DFT results

## Hf5FeS6 (space group P-31m)
AM05 results
remark: not the ground state
density of states within about 0.4 eV of the Fermi level: 0.541 states/eV per atom
spin polarisation near the Fermi level: 1.84 %
largest spin moment on one atom: 2.819 μB

## Ag3SbO4 (space group P-43n), -2% uniaxial strain along [110]
optB88-vdW results
density of states within about 0.4 eV of the Fermi level: 0.413 states/eV per atom

## LaLuH4 (space group P4/mmm), 1 + 1 superlattice
optPBE-vdW results
density of states within about 0.4 eV of the Fermi level: 0.276 states/eV per atom
Drude plasma energy (mean over directions): 3.859 eV
Drude plasma energy (in the basal plane): 3.859 eV
Drude plasma energy (along c): 3.858 eV
resistivity times mean free path, ρλ (mean over directions): 17.45 10⁻¹⁶ Ω m²
resistivity times mean free path, ρλ (in the basal plane): 17.25 10⁻¹⁶ Ω m²

## Ca10CuAg (space group I4/mmm), +2.4% biaxial strain in the (110) plane, other dimensions held
r2SCAN meta-GGA results
density of states within about 0.4 eV of the Fermi level: 0.986 states/eV per atom
energy relative to the unstrained cell: 6.793 meV/atom
mean in-plane stress, positive in tension: 1.173 GPa

## TaNbCo6Al4 (space group I4/mmm)
r2SCAN meta-GGA results
density of states within about 0.4 eV of the Fermi level: 0.505 states/eV per atom
highest zone-centre vibration of the computed cell: 410.8 cm⁻¹
energy of mixing from NbCo3Al2 and TaCo3Al2 in the P4/mmm structure: 0.246 meV/atom

## HfTiSn2S4Se4 (space group P1)
DFT-LDA results
density of states within about 0.4 eV of the Fermi level: 0.279 states/eV per atom

## W4Mo2C3Si3 (space group P3m1)
DFT (PBEsol) results
density of states within about 0.4 eV of the Fermi level: 0.448 states/eV per atom
shear modulus (Hill average): 159.7 GPa
Young's modulus (Hill average): 405.7 GPa
elastic constant C11: 463.5 GPa
elastic constant C12: 150.9 GPa
elastic constant C13: 245.7 GPa

## La3As2Se (space group C2/m)
HSEsol+SOC results
density of states within about 0.4 eV of the Fermi level: 0.272 states/eV per atom

## Ti6C5 (space group C2/m)
LAK results
density of states within about 0.4 eV of the Fermi level: 0.267 states/eV per atom

## Nb2WAlC2 (space group P63mc)
DFT-LDA results
density of states within about 0.4 eV of the Fermi level: 0.381 states/eV per atom

## Ta3Ni (space group Pm-3n)
r2SCAN meta-GGA results
remark: doubtful: the average over energy may be far from the value at the Fermi level itself, and can even change the other way
density of states within about 0.4 eV of the Fermi level: 0.971 states/eV per atom

## Ir5Co (space group P4/mmm)
r2SCAN meta-GGA results
density of states within about 0.4 eV of the Fermi level: 0.951 states/eV per atom
highest zone-centre vibration of the computed cell: 246.2 cm⁻¹
largest spin moment on one atom: 1.888 μB

## Ta4Nb2C5N (space group Cm)
r2SCAN meta-GGA results
density of states within about 0.4 eV of the Fermi level: 0.656 states/eV per atom
highest zone-centre vibration of the computed cell: 584.7 cm⁻¹
energy of mixing from Ta2NbN3 and Ta2NbC3 in the Amm2 structure: -4.486 meV/atom

## Rh10NiPt (space group I4/mmm)
HSE06 hybrid DFT results
density of states within about 0.4 eV of the Fermi level: 0.820 states/eV per atom
spin polarisation near the Fermi level: -0.83 %
largest spin moment on one atom: 1.234 μB

## Zr2Fe (space group I4/mcm)
DFT (PBEsol) results
density of states within about 0.4 eV of the Fermi level: 1.089 states/eV per atom
highest zone-centre vibration of the computed cell: 255.0 cm⁻¹

## Hf3TiSe5Te3 (space group P3m1)
DFT-LDA results
density of states within about 0.4 eV of the Fermi level: 0.321 states/eV per atom

## TaW2N3 (space group P63mc)
vdW-DF-cx results
density of states within about 0.4 eV of the Fermi level: 0.682 states/eV per atom

## Ti2TaAlC2 (space group P63mc)
rev-vdW-DF2 results
density of states within about 0.4 eV of the Fermi level: 0.335 states/eV per atom

## Lu4HfZrN6 (space group C2/m)
r2SCAN meta-GGA results
density of states within about 0.4 eV of the Fermi level: 0.168 states/eV per atom
highest zone-centre vibration of the computed cell: 585.1 cm⁻¹
energy of mixing from Lu2HfN3 and Lu2ZrN3 in the P-3m1 structure: -0.344 meV/atom

## Co3NiSi8 (space group Pm-3m), +1.5% biaxial strain in the (110) plane
optB88-vdW results
density of states within about 0.4 eV of the Fermi level: 0.324 states/eV per atom
energy relative to the unstrained cell: 5.408 meV/atom
mean in-plane stress, positive in tension: 4.247 GPa

## V2MoZn (space group Immm)
DFT (PBEsol) results
density of states within about 0.4 eV of the Fermi level: 0.942 states/eV per atom
highest zone-centre vibration of the computed cell: 288.8 cm⁻¹

## PtInSn (space group F-43m)
LAK results
remark: doubtful
density of states within about 0.4 eV of the Fermi level: 0.366 states/eV per atom

## Nb4CuIn (space group I422)
r2SCAN-L results
density of states within about 0.4 eV of the Fermi level: 0.947 states/eV per atom

## Ta4ZrVN6 (space group P-6), on the lattice of Ta4NbVN6
r2SCAN meta-GGA results
density of states within about 0.4 eV of the Fermi level: 0.158 states/eV per atom